SevenNet-l3i5 (machine-learned potential) gives Pt5HgP [P4/mmm] (+3.6% biaxial strain in the (001) plane) a ΔE vs. the undeformed cell of 30.30 meV atom⁻¹ and a mean in-plane stress σ∥ (positive = tensile) of 7.710 GPa.